Simulation summary

Compound; Symmetry; Case; experiment; Method; Remark; Result
trigonal TiNbAlC; P-3m1; (11-20)-oriented surface, film thickness 4.6 Å; -; DFT-PBE; doubtful: it includes the strain energy of another functional's geometry; surface energy 2.5 J/m2
orthorhombic BN; Fmm2; freestanding sheet, thickness of 5 layers; BN (cubic, F-43m): electron affinity = -0.3 eV; rev-vdW-DF2; -; electron affinity 2.3 eV
orthorhombic Ba4Mg2In2SiGe3; Fmm2; -; -; DFT (r2SCAN); -; energy of formation -0.5 eV/atom
Ni2GeSi; Pmn21; (100) surface, 10.2 Å film; -; vdW-DF-cx; doubtful: it includes the strain energy of another functional's geometry; surface energy 2.0 J/m2